Computed values

K₂N₄O₃ in Amm2, No. 38 was studied in r2SCAN meta-GGA, where its formation energy from the elements equals -0.63 eV/atom.

Within r2SCAN meta-GGA, NiMgAs in Pnma, No. 62 is found to have a formation energy from the elements of -0.49 eV/atom.

Within HSE06 hybrid DFT, HgCu₂PbS₄ in I-42m, No. 121 is found to have a formation energy from the elements of -0.28 eV/atom.

RhAgRb₂I₆ in P-3m1, No. 164 was studied in r2SCAN+rVV10, where its formation energy from the elements equals -0.84 eV/atom.

Within r2SCAN meta-GGA, CuNaSe in P4/nmm, No. 129 is found to have a formation energy from the elements of -0.72 eV/atom.

Sb₂Se₂S in R-3m, No. 166 was studied in r2SCAN meta-GGA, where its formation energy from the elements equals -0.26 eV/atom.

Within DFT (PBEsol), LiPd2Cu in P4/mmm is found to have a formation energy from the elements of -0.28 eV/atom.

PdTi₂Sb₃ in P-4m2, No. 115 was studied in r2SCAN meta-GGA, where its formation energy from the elements equals -0.44 eV/atom.